First-principles data

We ran PBEsol on Nb replacing Mo in MoNa$_3$Cl$_6$ [P$\bar{3}$1c] (substitution level 1/4) and found that its substitution energy is -1.1 eV.

We ran r2SCAN+SOC on P replacing C in Nb$_3$TiCN$_3$ [Pm$\bar{3}$m] (substitution level 1/4) (remark: doubtful: it includes the strain energy of another functional's geometry) and found that its substitution energy is 2.1 eV.

We ran optB86b-vdW on As replacing S in ordered Ti$_2$CS$_{0.5}$Se$_{0.5}$ [P$\bar{6}$m2] (substitution level 1/4) (remark: doubtful: it includes the strain energy of another functional's geometry) and found that its substitution energy is 1.9 eV.

When Zn replacing Al (site 1 of 2) in Al$_3$Sc$_4$N$_7$ [C2/m] (substitution level 1/9) is calculated with SevenNet-0 (machine-learned potential), the substitution energy is 3.0 eV.

We ran LDA on Li replacing Cd (site 1 of 5) in ZnCd$_5$S$_6$ [Pm] (substitution level 1/20) (remark: doubtful: it includes the strain energy of another functional's geometry) and found that its substitution energy is -0.1 eV.

We ran r2SCAN on Al substituting for V in InVO4 [Cmcm] (1 in 6) (remark: doubtful: two programs disagree under PBEsol) and found that its substitution energy is 3.8 eV.

When Au replacing Al in Al$_2$MgO$_4$ [I4$_1$/amd] (substitution level 1/8) is calculated with revTPSS (remark: doubtful: it includes the strain energy of another functional's geometry), the substitution energy is 9.5 eV.

When Cu replacing Zn (site 2 of 3) in SnZn$_4$Au$_3$Ba$_2$ [C222] (substitution level 1/12) is calculated with rev-vdW-DF2 (remark: doubtful: it includes the strain energy of another functional's geometry), the substitution energy is 0.5 eV.

When Na replacing Li in ZnLiRbO$_2$ [I$\bar{4}$m2] (substitution level 1/5) is calculated with r2SCAN+rVV10 (remark: doubtful: it includes the strain energy of another functional's geometry), the substitution energy is 1.7 eV.

When As substituting for Se (next to 1 Mn and 2 Pt) in a sheet of MnPt2Se6 (1 in 18) is calculated with HSE06 (remark: doubtful: it includes the strain energy of another functional's geometry), the substitution energy is 1.2 eV.

We ran PBEsol on Se replacing B (site 4 of 4) in CrW$_3$B$_4$ [P1] (substitution level 1/16) and found that its substitution energy is 4.7 eV.

We ran BEEF-vdW on Au replacing Ni in InAgNi$_4$ [F$\bar{4}$3m] (substitution level 1/16) (remark: not the ground state; doubtful: it includes the strain energy of another functional's geometry) and found that its substitution energy is 0.3 eV.